compound	space group	system	functional	remark	surface energy per unit area [J/m²]
(001) scheelite-type KTcO4 surface	-	12.6 Å thin film	DFT (PBEsol)	-	0.15
(100) Na3GaI4 surface	I4/mmm	9.6 Å thin film	HSE12	doubtful: it includes the strain energy of another functional's geometry	0.09
Fe4PtPd2Ni3	P4mm	(110) surface, 7.4 Å film	PET-OMat-S (machine-learned potential)	-	2.00
Y3Pt2Si3	Cmcm	(110) surface, 7.8 Å film	DFT (r2SCAN)	-	1.77
In5P4Sb	Imm2	(100) surface, 8.5 Å film	DFT (r2SCAN)	-	0.61
(001) HfGeO4 surface	P21212	11.0 Å thin film	MACE-MPA-0 (machine-learned potential)	doubtful: the cell's symmetry or starting geometry may have kept it from a lower structure	2.59
LaSn	Cmcm	(001) surface, 13.2 Å film	DFT (r2SCAN)	-	0.80
(100) Al3B2As5 surface	I-4m2	3.7 Å thin film	DFT (r2SCAN)	-	0.63
(11-20) UBi2O6 surface	P-3m1	3.9 Å thin film	PBEsol+U	-	0.28
(001) LaVO4 surface	I41/a	8.9 Å thin film	WC	doubtful: it includes the strain energy of another functional's geometry	0.74
(100) SrPd2Si2 surface	I4/mmm	6.4 Å thin film	SevenNet-l3i5 (machine-learned potential)	-	0.81
(11-20) KTlO2 surface	R-3m	5.2 Å thin film	DFT-LDA	doubtful: it includes the strain energy of another functional's geometry	0.78